1. interstitial C near the interface of SiO2 on 4H-SiC(1-100), 1.0 Å into the amorphous SiO2 from interface 2, bonded to 1 C + 3 Si at charge +2, bonded to 1 C + 2 Si at charge -2: HISS (remark: one site in one model; a metastable level in HSE06; its depth differs with its charge; the same calculation in HSE06 missed its lab check) Fermi level above the 4H-SiC VBM at which charge states +2 and +1 have equal formation energy 0.56 eV